First-principles data

K₂TeS₂ (Cmc2₁, orthorhombic), wavelength: 10600
functional: at 10600 nm, r²SCAN carried to HSE06's gap by Miller's rule
max. d_eff (phase-matched, λ = 10600 nm): 113.92 pm/V
phase-matched figure of merit d_eff²/n³ at 10600 nm: 950.35 pm²/V²
powder SHG coefficient at 10600 nm: 129.86 pm/V
d_max at 10600 nm for E(2ω) ∥ E(ω): 214.4 pm/V